{"formula": "an isolated pair of neutral Co and Cs atoms", "case": "lowest electronic state found, spin-unrestricted", "xc": "scalar-relativistic r2SCAN", "expectation value of the total spin-squared operator S² at r = 0.7 Å": 0.00, "expectation value of the total spin-squared operator S² at r = 0.8 Å": 0.00, "expectation value of the total spin-squared operator S² at r = 0.9 Å": 0.00, "expectation value of the total spin-squared operator S² at r = 1 Å": 0.00, "expectation value of the total spin-squared operator S² at r = 1.1 Å": 0.00, "expectation value of the total spin-squared operator S² at r = 1.2 Å": 0.00}
{"formula": "wurtzite Al0.75Sc0.25N with Y on 8.33% of the cation sites", "case": "(0001) film at -2% biaxial strain, one quasi-random Al32Sc12Y4N48 cell, single domain", "xc": "r2SCAN+rVV10", "remark": "not checked against measurements", "e33 [C/m2]": 1.86, "e31 [C/m2]": -0.78, "e15 [C/m2]": -0.47, "effective thin-film piezoelectric coefficient e31,f [C/m2]": -1.72}
{"formula": "clean (0001) facet of Ru", "case": "reaction RuO4 → RuO3* + O* at a full inhibitor layer of CF3COOH (bound by CF3COOH → C2O2F3* + ½ H2; 6.3 per nm²), less one molecule per cell,, 1.57 nm² supercell", "xc": "rev-vdW-DF2//r2SCAN+rVV10", "remark": "not checked against measurements; the inhibitors move aside, over an unknown barrier; the top may be a constrained point on the way into the layer", "ΔE‡ relative to the separated reactants [eV]": 0.88, "ΔE_TS, inhibited minus uninhibited surface, each at its best site [eV]": 5.42}
{"formula": "α-cristobalite SiO2(101) with single silanols (one OH per surface Si) at 4.9 per nm²", "case": "reaction O-TaCl4* + ZnEt2 → O-TaEtCl3* + ZnEtCl (ligand swap with a co-reactant; following O-H* + TaCl5 → O-TaCl4* + HCl; the grafted Ta is bonded to one O and one OH of the surface), 1.63 nm² surface cell", "xc": "rev-vdW-DF2//r2SCAN+rVV10", "remark": "not checked against measurements; no saddle was found; the barrier from the intact adsorbed state is unknown", "overall energy barrier including desorption (largest rise from any state to a later one) [eV]": 0.62}
{"formula": "the reaction TaNI2* + H* → TaNI* + HI* on N-terminated ε-TaN(10-11)", "xc": "harmonic transition-state theory on rev-vdW-DF2", "remark": "this method missed its lab check on barriers; only an estimate, as no saddle converged", "log10 of the forward rate constant in s⁻¹ at 200 °C, per site at unit coverages": -13.7, "log10 of the forward rate constant in s⁻¹ at 300 °C, per site at unit coverages": -9.1, "log10 of the forward rate constant in s⁻¹ at 400 °C, per site at unit coverages": -5.9, "log10 k_b (s⁻¹ per site, unit coverages) at 300 °C": 11.0}
{"formula": "amorphous Si40O40N18C10H14 cell representing SiOCN with 11 at.% H", "case": "one He atom, lowest-energy interstitial site of one cell, centre 2.85 Å from the nearest pristine host atom, shortest contact with the host He···H 2.84 Å, static configuration", "xc": "r2SCAN+rVV10", "remark": "the glass is a bond-switching model", "He Bader charge [e]": -0.01, "maximum displacement d_max of any glass atom [Å]": 0.01, "strain energy stored in the glass [eV]": 0.00}
{"formula": "gaseous IrF2(NH2)", "case": "name: amidodifluoroiridium", "xc": "ωB97M-V//ωB97X-D3(BJ)", "cation relaxation energy (E_relaxed − E_neutral geometry) [eV]": -0.28, "anion energy change on optimisation from the neutral molecule's geometry [eV]": -1.17}
{"formula": "hydroxylated alpha-Al2O3 (0001) carrying 15.3 × 10¹⁴ bridging OH/cm²", "case": "band of the bend of OH bonded to two Al (the 3rd highest in wavenumber of 3 such; 2 modes per cell) at the reacting site before the step O-H* + O-HfCl3* → (O)2HfCl2* + HCl (earlier: HfCl4 binds at O-H and loses Cl as HCl), cell area 1.4 nm²", "xc": "r2SCAN+rVV10", "remark": "not checked against measurements; less sure, as it couples to atoms that were held", "integrated IR absorption intensity per cell, polarised along the surface normal [km/mol]": 1.5}
{"formula": "interstitial oxygen at the Σ3 (112)[1-10] symmetric tilt grain boundary in NiAl with the CsCl structure", "case": "1.24 at/nm² of solute", "xc": "DFT-r2SCAN", "remark": "not checked against measurements", "energy of segregation from the same kind of site in bulk NiAl to the most stable site (negative if bound) [eV]": -1.07}
{"formula": "Ru_Ta in Al3Ta(110) (Al-terminated, site depth 4.0 Å)", "xc": "rev-vdW-DF2", "remark": "this method missed its lab check on pure metals", "energy to replace one tantalum atom with ruthenium using the elemental solids as reservoirs [eV]": 0.02}
{"formula": "*SiClF3 → *SiF3 + *Cl on C54-TiSi2(111) (Si-terminated)", "xc": "r2SCAN+rVV10//rev-vdW-DF2", "remark": "not checked against measurements", "energy of reaction with all species adsorbed separately [eV]": -0.40}
{"formula": "SiH2Cl + SiCl4 abstraction channel of the gas-phase SiH2Cl2 + SiCl3 reaction", "xc": "transition-state theory with Eckart tunneling on ωB97M-V//ωB97X-D3(BJ)", "log10 of the ratio of reaction rate to collision rate at 100 °C in the high-pressure limit": -14.4, "log10 of the ratio of reaction rate to collision rate at 200 °C in the high-pressure limit": -12.3, "log10 of the ratio of reaction rate to collision rate at 300 °C in the high-pressure limit": -10.8, "log10 of the ratio of reaction rate to collision rate at 400 °C in the high-pressure limit": -9.8}
{"formula": "a Ga dangling bond (backed by three N) near the interface of HfO2 on GaN(0001)", "case": "0.7 Å into the GaN from interface 1, the Ga face, (0001), of GaN against HfO2, total charge 0, reaction: Ga• + H2 → Ga-H + H", "xc": "RPBE", "remark": "one path at one site in one model; the released atom ends up bonded, not free; not checked against measurements", "initial-state energy, E_IS, with the lone neutral dangling bond and H2 in the gas phase as the energy zero [eV]": 0.58, "reaction energy from isolated reactants to isolated products [eV]": 1.33}
{"formula": "H-terminated Si(001)-(2×1) except at the reaction site", "case": "reaction SiH2Cl* → SiH* + HCl(g) (elimination from an adsorbed fragment; the group's Cl leaves with one of its own H atoms) at the two atoms of one dimer (Si-SiH2Cl and Si-H), 2.36 nm² surface cell", "xc": "transition-state theory on ωB97M-V//r2SCAN+rVV10 with a CCSD(T) cluster correction", "remark": "not checked against measurements", "log₁₀ of the first-order rate constant for crossing the barrier from the start of the path, in s⁻¹, at 400 °C": -9.4, "log₁₀ of the first-order rate constant for crossing the barrier from the start of the path, in s⁻¹, at 600 °C": -4.0, "log₁₀ of the first-order rate constant for crossing the barrier from the start of the path, in s⁻¹, at 800 °C": -0.7, "log₁₀ of the first-order rate constant for crossing the barrier from the start of the path, in s⁻¹, at 1000 °C": 1.6}
{"formula": "bare Cu(111) versus amorphous SiO2 with 4.1 OH per nm²", "case": "initial uptake of HfCl4 after the inhibitor pyrrole (100 Pa; a layer with a one-molecule gap in each cell wherever it stays), precursor at 10 Pa", "xc": "transition-state theory on optB88-vdW//r2SCAN+rVV10 (no better than guessing on published processes)", "remark": "r2SCAN+rVV10 missed its lab check on sticking probabilities; first steps on ideal surfaces, not a film's selectivity; one patch of a glass that a learned potential made; the limits are for a further step that takes 1 s or no time; the slab has a lower form; this approach missed its lab check on selectivity; uptake on Cu(111) is rough; uptake on SiO2 is rough", "lower limit of log10 r_uptake(Cu(111)) − log10 r_uptake(SiO2) at 150 °C": -8.1, "lower limit of log10 r_uptake(Cu(111)) − log10 r_uptake(SiO2) at 250 °C": -9.6, "lower limit of log10 r_uptake(Cu(111)) − log10 r_uptake(SiO2) at 350 °C": -10.5, "orders of magnitude by which uptake on Cu(111) is faster than on SiO2 at 150 °C, upper limit": 0.0, "orders of magnitude by which uptake on Cu(111) is faster than on SiO2 at 250 °C, upper limit": 0.0, "orders of magnitude by which uptake on Cu(111) is faster than on SiO2 at 350 °C, upper limit": 0.0}
{"formula": "ferromagnetic Ni(111) with one Ni atom at a depth of 4.0 Å replaced by Ga", "xc": "RPBE on rescaled rev-vdW-DF2 geometries", "remark": "the same calculation in rev-vdW-DF2 missed its lab check on pure metals", "reaction energy for substituting Ga for Ni, consuming GaH3(g) and releasing 3/2 H2(g) and ferromagnetic Ni(s) [eV]": -2.04}
{"formula": "bare anatase TiO2(101)", "case": "ordered monolayer of the phosphonic acid C8H19O3P (R-PO(OH)2 → RPO3H* + H*, R = octyl, H* on a surface anion), 3.45 molecules per nm², 2 per cell", "xc": "rev-vdW-DF2", "N_gauche in the tails [per cell]": 0, "mean count of surface attachment bonds [per molecule]": 1.5, "average O–Ti bond length (molecule–surface) [Å]": 2.00}
{"formula": "reaction Al(CH3CH(CH3)O)(CH3)2* → Al(CH3CH(CH3)O)(CH3)* + CH3* on Al-terminated γ-TiAl(110)", "xc": "harmonic transition-state theory on RPBE//rev-vdW-DF2", "log10 of the forward rate coefficient in s⁻¹ at 200 °C": 12.7, "log10 of the forward rate coefficient in s⁻¹ at 300 °C": 12.7, "log10 of the forward rate coefficient in s⁻¹ at 400 °C": 12.7, "log10 k_b (s⁻¹ per site, unit coverages) at 300 °C": 9.7, "reactive sticking coefficient at 300 °C (log10)": -0.9}
{"formula": "Mo", "sg": "Im-3m", "case": "relaxed shear on the (112) plane in the [-1-11] direction at a fixed hydrostatic pressure of −2 GPa, stress and strain measured from equilibrium at that pressure", "xc": "RPBE", "Cauchy shear stress at 1.4% shear strain [GPa]": 1.70, "Cauchy shear stress at 3.5% shear strain [GPa]": 4.28, "Cauchy shear stress at 7% shear strain [GPa]": 8.19, "Cauchy shear stress at 10.5% shear strain [GPa]": 11.5, "Cauchy shear stress at 14% shear strain [GPa]": 13.7, "Cauchy shear stress at 17.5% shear strain [GPa]": 14.5}
{"formula": "SiH4/GaAs(110), clean surface", "case": "0.74 intact molecules per nm²", "xc": "RPBE-D3//r2SCAN+rVV10", "remark": "the same calculation in r2SCAN+rVV10 missed its lab check", "adsorption energy E_ads (negative = exothermic) [eV]": -0.26}
{"formula": "*SiHN(CH3)2 → *N(CH3)2 + *SiH on the Si-terminated (112) facet of tetragonal-phase WSi2", "xc": "rev-vdW-DF2", "transition-state N–Si bond length for the bond being broken [Å]": 2.49, "absolute value of the transition-state imaginary frequency, frozen slab [cm-1]": 30, "Bader charge on the adsorbate in the transition state (net) [e]": -0.63, "ΔZPE‡ (forward) [eV]": -0.03}
{"formula": "O⁻ production by DEA to gas-phase MnO(OH) with Mn(OH) as the neutral fragment", "xc": "PBE0-D3(BJ)//ωB97X-D3(BJ)", "remark": "not checked against measurements", "E_th (thermochemical, 0 K) [eV]": 2.72}
{"formula": "GaEt3 adsorbed on β-Si3N4(0001) with 6.0 NH2 and 6.0 NH per nm²", "case": "0.67 intact molecules per nm²", "xc": "r2SCAN+rVV10", "shortest adsorbate–surface Ga–N distance [Å]": 2.14, "largest change in d(Ga–C) from the free to the adsorbed molecule [Å]": 0.034}
{"formula": "the aqueous cleavage of the B-F bond of [B(OH)2F-F]⁻ by water (helped by HF)", "case": "3 further explicit waters, etchant at 1 mol/L, dissociative path", "xc": "ωB97M-V/SMD//B3LYP-D4", "remark": "this method missed its lab check", "maximum Gibbs energy rise from the reactants or any minimum to a later transition state at 25 °C [kJ/mol]": 61.0, "common logarithm of the transition-state theory (TST) rate per bond per second in 1 molar etchant at 25 °C": 2.1, "log10 of the dilute-limit bimolecular TST rate constant per bond in M⁻¹ s⁻¹ at 25 °C": 2.1}